Calculated properties

optPBE-vdW run on CoSi4 (P3121, No. 152), neutral Si vacancy (V(Si)) (site 2 of 3), 30-atom simulation cell, Si-rich chemical potentials finished: defect formation enthalpy ΔH_f = 1.6 eV
r2SCAN+D3(BJ) run on YInI6, neutral Y vacancy (V(Y)) in a sheet, supercell size: 32 atoms, reference: pure elements (remark: doubtful: it includes the strain energy of another functional's geometry) finished: defect formation enthalpy ΔH_f = 8.7 eV
r2SCAN+rVV10 run on TaSn3S8 (P2/m), neutral S vacancy (site 2 of 4), 24-atom cell, from the pure elements (remark: doubtful: it includes the strain energy of another functional's geometry) finished: defect formation enthalpy ΔH_f = 2.0 eV
LDA run on Na2TlPS4 (I-42m), neutral P-on-Na antisite, 32-atom cell, from the pure elements (remark: doubtful: it includes the strain energy of another functional's geometry) finished: defect formation enthalpy ΔH_f = 4.0 eV
r2SCAN+SOC run on Ru7IrSi8 (Fmmm, No. 69), neutral Ru vacancy (V(Ru)) (site 2 of 3), supercell size: 32 atoms, reference: pure elements (remark: doubtful: it includes the strain energy of another functional's geometry) finished: defect formation enthalpy ΔH_f = 1.6 eV
PET-OMAD-S (machine-learned potential) run on ZrMoSeTe3 (P3m1, No. 156), neutral Mo on the Zr site (Mo(Zr)), supercell size: 24 atoms, reference: pure elements (remark: doubtful: it includes the strain energy of another functional's geometry) finished: defect formation enthalpy ΔH_f = 2.2 eV
r2SCAN+rVV10 run on PbSe3 (Pnma, No. 62), neutral Se vacancy (V(Se)) (2-fold site), 32-atom simulation cell, Pb-rich chemical potentials finished: defect formation enthalpy ΔH_f = 0.4 eV
HSE06+D3(BJ) run on Sc2GeSe4 (R3m, No. 160), neutral Sc vacancy (V(Sc)) (site 2 of 2), supercell size: 28 atoms, reference: pure elements (remark: doubtful: it includes the strain energy of another functional's geometry) finished: defect formation enthalpy ΔH_f = 5.4 eV
PBEsol run on La2ScAg (P4mm, No. 99), neutral Sc on the Ag site (Sc(Ag)), supercell size: 32 atoms, reference: pure elements finished: defect formation enthalpy ΔH_f = 0.9 eV
PET-MAD-S 1.6 (machine-learned potential) run on ZrNbMoN3 (P-3m1), neutral Mo-on-Nb antisite, 48-atom cell, from the pure elements finished: defect formation enthalpy ΔH_f = 2.1 eV
PBEsol run on Ag4Cu3 (R-3m, No. 166), neutral Cu vacancy (V(Cu)) (next to 3 Ag and 9 Cu), 28-atom simulation cell, Cu-rich chemical potentials finished: defect formation enthalpy ΔH_f = 1.1 eV
LDA run on NpNi2Si2 (I4/mmm, No. 139), neutral interstitial C (C(i)), supercell size: 40 atoms, reference: pure elements (remark: doubtful: it includes the strain energy of another functional's geometry) finished: defect formation enthalpy ΔH_f = 1.2 eV
rVV10 run on r-BN (R3m), neutral He interstitial, 50-atom cell, B-rich finished: defect formation enthalpy ΔH_f = 1.0 eV
HSE06 run on LaAgCdP2 (P3m1), neutral Cd-on-P antisite (next to 1 Ag, 3 Cd and 3 La), 30-atom cell, from the pure elements (remark: doubtful: it includes the strain energy of another functional's geometry) finished: defect formation enthalpy ΔH_f = 3.3 eV
vdW-DF2 run on RbLiPbCl6 (P312, No. 149), neutral Cl self-interstitial (Cl(i)), supercell size: 27 atoms, reference: pure elements (remark: doubtful: it includes the strain energy of another functional's geometry) finished: defect formation enthalpy ΔH_f = 0.0 eV
PBEsol run on IrAl5 (I4/mcm, No. 140), neutral Ir vacancy (V(Ir)), 48-atom simulation cell, Al-rich chemical potentials finished: defect formation enthalpy ΔH_f = 1.4 eV